MACE-MPA-0 (machine-learned potential) gives cubic Co₄Fe₈Ge₃Si (No. 215) an incompressibility of 211 GPa.

EAM (force field) gives monoclinic Mo₃Ti₄ (No. 12) an incompressibility of 145 GPa.

PET-OMAD-S (machine-learned potential) gives triclinic Ag₂HgS₂Se₂Sn (No. 1) an incompressibility of 50 GPa.

PET-OMAD-S (machine-learned potential) predicts that orthorhombic BiPt₂Sn (No. 59) has an incompressibility of 122 GPa.

rVV10 gives Re2STe3 (P-1) an incompressibility of 47 GPa.

PBEsol predicts that rhombohedral Ba₂BiI (No. 166) has an incompressibility of 21 GPa.

PBEsol gives Ti4CuNiAl6 (P-3m1) an incompressibility of 130 GPa.

PBEsol predicts that tetragonal Ag₄BaZn₄ (No. 87) has an incompressibility of 70 GPa.